Simulation summary

Crystal & Case & Functional & Mean Bader charge of Ga [e] & Mean Bader charge of Fe [e] & Mean Bader charge of N [e] \\
\hline
planar-constrained hexagonal h-GaN with 8.33% of the cations replaced by Fe & cell and ions relaxed to zero stress, single Ga$_{44}$Fe$_{4}$N$_{48}$ SQS cell & r²SCAN+rVV10 & 1.71 & 1.54 & -1.69 \\